Crystal  Space group  System  Theory  Remark  Energy above the most favorable binding site at the step [eV]
Mo  Im-3m  adsorbed atomic S on the (110) surface, unreconstructed, with the step along [1-11], on the vicinal (5 4 -1) surface with terraces 11.5 Å wide, one S per 8.1 Å of step, with S at the step, bonded to 2 Mo of the step's edge and 1 Mo of the step's foot  PBEsol  not checked against measurements; on a coarse k-mesh; may be a saddle  0.17